{"compound": "splitting of RuCl₂(CO)₃* into RuCl₂(CO)₂* and CO* on the (0001) face of ruthenium with preadsorbed zinc at 15.7 × 10¹⁴ cm⁻²", "system": "1.02 nm² of surface per periodic cell", "method": "RPBE//rev-vdW-DF2", "remark": "it may split as it lands", "energy barrier for the surface reaction from the adsorbed initial state [eV]": 1.43}
{"compound": "the reaction Mo(HN(CH3)2)(N(CH3)2)3N* → Mo(N(CH3)2)3N* + HN(CH3)2* on Mo/N-terminated β-Mo2N(001)", "method": "optB88-vdW//rev-vdW-DF2", "remark": "the same calculation in rev-vdW-DF2 missed its lab check; only an estimate, as no saddle converged", "energy barrier for the surface reaction from the adsorbed initial state [eV]": 0.94}
{"compound": "the reaction Hf(NH)I3* → Hf(NH)I2* + I* on Hf/N-terminated HfN(100)", "method": "RPBE//rev-vdW-DF2", "energy barrier for the surface reaction from the adsorbed initial state [eV]": 0.57}
{"compound": "reaction Al(N(CH3)2)3* → Al(N(CH3)2)2* + N(CH3)2* on Al/Sc-terminated Al3Sc(111) precovered with 2.0 acac per nm²", "system": "2.03 nm² cell, acac: acetylacetonate", "method": "optB88-vdW//rev-vdW-DF2", "remark": "the same calculation in rev-vdW-DF2 missed its lab check on clean surfaces' barriers; the layer rearranges into a higher form than its reference, and a lower one may exist", "energy barrier for the surface reaction from the adsorbed initial state [eV]": 0.79}
{"compound": "reaction Me-amd* → CH3CNCH3* + CH3N* on Co/Si-terminated CoSi2(110)", "system": "Me-amd: N,N'-dimethylacetamidinate", "method": "optB88-vdW//rev-vdW-DF2", "remark": "the same calculation in rev-vdW-DF2 missed its lab check", "energy barrier for the surface reaction from the adsorbed initial state [eV]": 0.75}
{"compound": "reaction AlH2(Me-amd)* → AlH2* + Me-amd* on Al/Cu-terminated η2-CuAl(001) (axes b < c < a)", "system": "Me-amd: N,N'-dimethylacetamidinate", "method": "RPBE//rev-vdW-DF2", "energy barrier for the surface reaction from the adsorbed initial state [eV]": 0.08, "transition-state energy referenced to the vapour-phase reactant [eV]": -0.69}
{"compound": "elementary step Ru(CO)₅* → Ru(CO)₄* + CO* over the Al termination of RuAl(100) covered by an additional 14.9 Al atoms per nm²", "system": "1.61 nm² of surface per periodic cell", "method": "r2SCAN+rVV10//rev-vdW-DF2", "remark": "the same calculation in rev-vdW-DF2 missed its lab check on clean surfaces' barriers; an adsorbed state may be short-lived; the surface itself rearranges; the layer is metastable; further bonds break past the saddle", "energy barrier for the surface reaction from the adsorbed initial state [eV]": 0.21}
{"compound": "reaction IrCp(CO)2* → IrCp(CO)* + CO* on Ir(111)", "method": "optB88-vdW//rev-vdW-DF2", "remark": "the same calculation in rev-vdW-DF2 missed its lab check; an adsorbate's ring lies on the surface, and has nearly left its metal", "energy barrier for the surface reaction from the adsorbed initial state [eV]": 0.27}
{"compound": "surface reaction N₂O* → NO* + N* over Rh(111) in the presence of 1.9 adsorbed acac groups per nm²", "system": "1.57 nm² cell, acac: acetylacetonate", "method": "r2SCAN+rVV10//rev-vdW-DF2", "remark": "the same calculation in rev-vdW-DF2 missed its lab check on clean surfaces' barriers; the slab's lower magnetic state isn't used", "energy barrier for the surface reaction from the adsorbed initial state [eV]": 0.25, "reverse activation barrier from the separately adsorbed products [eV]": 2.34, "transition-state energy referenced to the vapour-phase reactant [eV]": -0.57}
{"compound": "bond cleavage in adsorbed CHC yielding C2* + H* on the Mo/Si termination of tetragonal MoSi₂(110)", "method": "r2SCAN+rVV10//rev-vdW-DF2", "remark": "the same calculation in rev-vdW-DF2 missed its lab check", "energy barrier for the surface reaction from the adsorbed initial state [eV]": 1.09}
{"compound": "Al(acac)(CH₃)* = Al(CH₃)* + acac* on Ni₂Al₃(101̄1) (Al-terminated)", "system": "acac: acetylacetonate", "method": "rev-vdW-DF2", "remark": "this method missed its lab check; the barrier may be too low, as DFT didn't follow the whole path; DFT didn't follow the whole path", "energy barrier for the surface reaction from the adsorbed initial state [eV]": 1.01}
{"compound": "AlH₃(N(CH₃)₃)(ads) → AlH₂(N(CH₃)₃)(ads) + H(ads) on NiAl(100) (Al-terminated)", "method": "r2SCAN+rVV10//rev-vdW-DF2", "remark": "the same calculation in rev-vdW-DF2 missed its lab check", "energy barrier for the surface reaction from the adsorbed initial state [eV]": 0.60, "transition-state energy referenced to the vapour-phase reactant [eV]": -2.56}